DFT results

Within HSE06, $\mathrm{Se_{Te}}$ in In3 Te3 Y10 (P-62m, No. 189) (1 in 6) is found to have a substitution energy of -0.21 eV.
Within WC, the (110) facet of Mn2 O8 Sn3 (C2/m, No. 12) (10.5 Å film) is found to have a magnetic moment of 0.77 Bohr magnetons per atom.
Within OFR2, the (100) facet of As1 Ca2 Mg1 P1 (Cmc2$_{1}$, No. 36) (8.4 Å film) (remark: doubtful: it includes the strain energy of another functional's geometry) is found to have a γ$_{surf}$ of 1.09 J/m².
Within r2SCAN, Co2 Ge2 Ni3 Ru3 Si6 (P1, No. 1) is found to have a computed bandgap energy of 0.00 eV.
$\mathrm{W_{Ti}}$ in Ni3Sn-type Ti$_{3}$In (1 in 18) was studied in HSE06, where its substitution energy equals 0.62 eV.
Fe substituting for Nb in A15 Nb3Ge (Pm-3n) (1 in 24) was studied in OFR2, where its near-Fermi-level density of states (DOS, window half-width ≈ 0.4 eV) equals 1.008 states/eV per atom.
A thin (110)-oriented layer of Ni1 Pt2 Y3 (about 12 Å thick ({110} on the underlying cubic axes), with Ir for the outermost Pt) was studied in SG4, where its near-Fermi-level density of states (DOS, window half-width ≈ 0.2 eV) equals 0.668 states/eV per atom.
The (010) facet of Cu2 Hf1 S3 (P2$_{1}$/m, No. 11) (9.1 Å film) was studied in PBEsol, where its γ$_{surf}$ equals 0.67 J/m².
Hf3 Li2 N6 Zr1 (Cm, No. 8) was studied in RPA@r2SCAN, where its heat of formation equals -1.59 eV/atom.
Bi5 Se8 (F-43m, No. 216) was studied in HSE03 (remark: doubtful: the average over energy may be far from the value at the Fermi level itself, and can even change the other way), where its near-Fermi-level density of states (DOS, window half-width ≈ 0.4 eV) equals 0.251 states/eV per atom.
A neutral F interstitial in Hf2Pt2Se5Te3 (Pm) (24-atom cell, from the pure elements) was studied in SevenNet-l3i5 (machine-learned potential) (remark: doubtful: it includes the strain energy of another functional's geometry), where its ΔE$_{f}$ equals -2.18 eV.
Within EV93, the (110) facet of Cu2 S3 Si1 (Cmc2$_{1}$, No. 36) (10.9 Å film) is found to have an electron affinity (EA) of 3.34 eV.
A neutral Se vacancy (site 2 of 2) in a sheet of Zr3Se4Te2 (27-atom cell) was studied in LDA, where its work function Φ equals 5.00 eV.
Within HSE06, the (010) surface of WPt2 (Immm) (7.9 Å film) (remark: doubtful: it includes the strain energy of another functional's geometry) is found to have a γ$_{surf}$ of 3.22 J/m².
Within r2SCAN, $\mathrm{Mg_{Na}}$ in Cs1 H1 Na1 P1 (P3m1, No. 156) (1 in 9) (remark: doubtful: the result may have an error that comes from the set-up or the analysis) is found to have a maximum site-projected spin moment of 0.116 Bohr magnetons.
Within r2SCAN, CuIn2 (Fm-3m) is found to have a computed bandgap energy of 0.00 eV.
Within SCAN+rVV10, the (110) facet of Nb5 S2 (I4/mmm, No. 139) (9.5 Å film) (remark: doubtful: it includes the strain energy of another functional's geometry) is found to have a γ$_{surf}$ of 1.76 J/m².
Within HSE06, Sc substituting for Hf in Hf2Si (I4/mcm) (1 in 16) is found to have a near-Fermi-level density of states (DOS, window half-width ≈ 0.4 eV) of 0.351 states/eV per atom.
The (110) surface of WCo3Al2 (P4/mmm) (5.8 Å film) was studied in optPBE-vdW, where its computed bandgap energy equals 0.00 eV.
$\mathrm{Mg_{Mo}}$ in scheelite-type BaMoO$_{4}$ (1 in 4) was studied in GW (G₀W₀@r2SCAN) (remark: doubtful: the result may owe much to the strain of another method's geometry), where its computed largest gap near E$_{F}$ equals 2.992 eV and its computed ε(lowest unoccupied) − ε(highest occupied) equals 2.992 eV. As measured, undoped BaMoO4 (scheelite, I41/a) has an optical gap of 4.5 eV (powder, ball-milled 5 h at 500 rpm, crystallite size 24 nm, UV-Vis absorption).
Within r2SCAN, Ge1 Mg1 Pb1 Se4 Sn1 (Imma, No. 74) is found to have a V/N of 25.2 Å³/atom.
Neutral $\mathrm{Ge_{i}}$ in Ca6 Ge1 O8 (Fm-3m, No. 225) (30-atom cell) was studied in r2SCAN, where its M$_{tot}$ per cell equals 0.000 Bohr magnetons and its maximum site-projected spin moment equals 0.000 Bohr magnetons.
Within HSEsol, the (110) facet of As3 Y2 Zr1 (I4/mmm, No. 139) (11.3 Å film) is found to have a computed bandgap energy of 0.00 eV.
The (111) facet of B1 Nb2 Ru6 (Fm-3m, No. 225) (18.2 Å film) was studied in HSE12, where its computed bandgap energy equals 0.00 eV.